Calculated properties

According to binary-encounter-Bethe (BEB) theory on G0W0 levels//ωB97X-D3(BJ), gaseous SeOF2 (name: difluorooxoselenium) (remark: not checked against measurements) has an electron-impact ionization rate coefficient (Maxwellian electrons, kT = 2 eV) of 3.8e-17 m³/s, an electron-impact ionization rate coefficient (Maxwellian electrons, kT = 3 eV) of 5e-16 m³/s, an electron-impact ionization rate coefficient (Maxwellian electrons, kT = 5 eV) of 4.8e-15 m³/s and an electron-impact ionization rate coefficient (Maxwellian electrons, kT = 10 eV) of 3.3e-14 m³/s. According to binary-encounter-Bethe (BEB) theory on Hartree-Fock orbitals with an ωB97M-V threshold, gaseous Y(NH2)(OiPr)2 (name: amidodiisopropoxoyttrium) (remark: not checked against measurements) has an electron-impact ionization rate coefficient (Maxwellian electrons, kT = 2 eV) of 5.4e-16 m³/s, an electron-impact ionization rate coefficient (Maxwellian electrons, kT = 3 eV) of 4.4e-15 m³/s, an electron-impact ionization rate coefficient (Maxwellian electrons, kT = 5 eV) of 3e-14 m³/s and an electron-impact ionization rate coefficient (Maxwellian electrons, kT = 10 eV) of 1.6e-13 m³/s.